Computed values

When one HF molecule in amorphous porous organosilicate (SiCOH) with a 2:3 molar ratio of methyl groups to silicon (Si27C18O45H54 structural model) (at the migration bottleneck of one glass model, centred 2.26 Å from the nearest atom before gas insertion, tightest contact 2.10 Å from guest H to host H) is calculated with rev-vdW-DF2 on r2SCAN+rVV10 geometries (remark: not checked against measurements; the glass is a bond-switching model; one of the path's saddles is unconfirmed, so the barrier may be too low; a lower path may be missing), the permeation energy barrier ΔE_perm (top of the easiest pathway through the glass, with the free gas as zero) is -0.23 eV and the Ea for diffusion (highest transition state on the easiest route through the glass vs. the most stable site) is 0.27 eV.
When one Kr atom in normal-density amorphous SiO2 generated by bond switching is calculated with PBE0-D3(BJ) on r2SCAN+rVV10 geometries (remark: the same calculation in r2SCAN+rVV10 missed its lab check on average over such films; the glass is a bond-switching model), the median activation energy of permeability for 5 model cells (peak of the lowest-barrier path across the glass, gas-phase reference) is 1.55 eV and the median migration energy Em of 5 model cells (deepest site to the peak of the lowest-barrier path across the glass) is 1.73 eV.
We ran PBE0-D3(BJ) on r2SCAN+rVV10 geometries on one H2O molecule in amorphous SiCN:H dielectric whose H atomic fraction is 39% (represented by Si36N22C28H54) (remark: not checked against measurements; the glass is a bond-switching model; for the intact gas, which may also react with the glass) and found that its median activation energy of permeability for 5 model cells (peak of the lowest-barrier path across the glass, gas-phase reference) is 0.01 eV and its median migration energy Em of 5 model cells (deepest site to the peak of the lowest-barrier path across the glass) is 0.65 eV.
We ran PBE0-D3(BJ) on r2SCAN+rVV10 geometries on one HCl molecule in OSG (SiCOH) with one methyl group per Si atom (modeled as Si22C22O33H66) (at the migration bottleneck of one glass model, centred 1.46 Å from the nearest atom before gas insertion, tightest contact 2.29 Å from guest H to host H) (remark: not checked against measurements; the glass is a bond-switching model; the top is approximate, as no saddle converged) and found that its permeation energy barrier ΔE_perm (top of the easiest pathway through the glass, with the free gas as zero) is 0.06 eV and its Ea for diffusion (highest transition state on the easiest route through the glass vs. the most stable site) is 0.46 eV.